Within r2SCAN-L, a nanosheet of ordered Hf0.8Zr0.2S2 (space group C2/m, no. 12) (layer count 2) is found to have a conduction band minimum below the vacuum level of 5.11 eV.
The (11-20) surface plane of ordered Mg0.25Hg0.5Zn0.25S (space group R3m, no. 160) (4.0 Å slab) was studied in HSE06 hybrid DFT, where its conduction band minimum below the vacuum level equals 3.25 eV.
A nanosheet of Mo2 S6 W1 (space group Cm, no. 8) (1-layer) was studied in rev-vdW-DF2, where its conduction band minimum below the vacuum level equals 4.45 eV.
The (100) surface plane of Au1 Cs1 Se3 (space group C2/c, no. 15) (9.1 Å slab) was studied in HISS, where its conduction band minimum below the vacuum level equals 2.98 eV.